transition-state theory on ωB97M-V//r²SCAN+rVV10 run on a-HfO2 with a surface OH coverage of 6.7 per nm², MoOCl4 adsorbed, 1.19 nm² cell, gas at 10 Pa (remark: not checked against measurements; includes a rearrangement of the surface; one patch of a glass that a learned potential made) finished: log10 of the equilibrium fractional coverage of the molecular (non-dissociated) precursor state at 250 °C, ignoring its reactions = 0.0